DFT results

MoS2 (moly disulfide), sheet, ε_biax = +1.2% in plane / HSE06@PBE / EA 3.9 eV
Sb2Te3 (diantimony tritelluride), sheet, uniaxial strain ε_yy = +1%, y in-plane and ⊥ shortest lattice vector / HSE06@PBE / EA 3.8 eV
BiSbTe3, sheet / PBEsol+D3 / EA 4.3 eV
VS2 (vanadium(IV) sulfide), sheet, lattice fixed to that of VSe2 / r2SCAN / EA 5.7 eV
MoW3Te8, sheet / PBEsol / EA 3.6 eV
As2Se3 (diarsenic triselenide), sheet, ε_biax = +0.8% in plane / HSE06@PBE / EA 3.5 eV
ordered WSe0.5Te1.5, sheet, ε_yy = +3%, other strain components zero, y in-plane and ⊥ shortest lattice vector / PBE (remark: doubtful) / EA 3.7 eV
SnCl2, sheet, on the lattice of PbCl2 / PBEsol / EA 4.5 eV